First-principles data

According to r²SCAN, a neutral O vacancy (site 6 of 6) in SnSiGeO6 (P1) (27-atom cell, from the pure elements) has a formation energy of 3.84 eV.

At the r²SCAN level, C substituting for N (site 2 of 7) in Y3Sc2Al2N7 (R3m) (1 in 21) shows a lattice constant a of 3.250 Å, a lattice constant c of 54.91 Å, a mean distance from the doped site to its 6 nearest neighbours of 2.259 Å and a change in volume per atom of 0.623 %.

According to PW91, Si replacing N (next to 3 Al and 1 In) in trigonal In3GaAl2N6 (#156) (1 in 18) has a net spin moment of the cell of 1 μB and a largest spin moment on one atom of 0.192 μB.

At the Stillinger-Weber (force field) level, monoclinic ordered CdSe0.75Te0.25 (#8) shows a volume of 29.2 Å³/atom.

According to r²SCAN, the (001) surface of Cd (I4/mmm) (4.3 Å film) has a work function of 3.84 eV. Experiment gives Cd (hexagonal close-packed, P63/mmc) a work function of 4.07 eV (photoelectric).

According to HSE06, a monoclinic NaBS2(010) slab (#14) (8.2 Å film) has an electron affinity of 2.57 eV.

According to PBEsol+D3(BJ), a neutral H vacancy in cubic RbMgH3 (#221) (40-atom cell, from the pure elements) (remark: doubtful: it includes the strain energy of another functional's geometry) has a formation energy of 1.78 eV.

At the MACE-MPA-0+D3(BJ) (machine-learned potential) level, triclinic ordered Hg0.25Mg0.625Zn0.125S0.5Te0.5 (#1) shows a transverse speed of sound in a polycrystal of 1.549 km/s and an elastic Debye temperature of 172.2 K.

At the r²SCAN level, a tetragonal LaCu2Si2(100) slab (#139) (4.2 Å film) shows a work function of 3.67 eV.

According to r²SCAN, cubic CoSe2 has a density of states within about 0.4 eV of the Fermi level of 0.317 states/eV per atom, a spin polarisation near the Fermi level of 83.34 % and a largest spin moment on one atom of 1.036 μB.

According to GGA-PBEsol, a rhombohedral ordered Sn0.5Ge0.5Te(11-20) slab (#160) (10.7 Å film) has a surface energy of 0.37 J/m2.

According to GGA-PBE, a neutral Mo vacancy (site 2 of 2) in MoN (P63/mmc) (32-atom cell) has a density of states within about 0.4 eV of the Fermi level of 0.418 states/eV per atom.

According to r²SCAN, neutral H in an interstitial position in hexagonal ZrTaNb2N4 (#187) (32-atom cell) has a density of states within about 0.4 eV of the Fermi level of 0.240 states/eV per atom.

According to GGA-PBE, monoclinic ordered Sn0.5Ge0.25Si0.25O2 (#6) has a formation energy of -1.76 eV/atom.

At the GGA-PBE level, monoclinic ordered NbAs0.375P0.625 (#8) shows a density of states within about 0.4 eV of the Fermi level of 0.286 states/eV per atom.

According to optB86b-vdW, a sheet of 3R-NbSe2 (R3m) (2 layers) has a density of states within about 0.2 eV of the Fermi level of 0.873 states/eV per atom.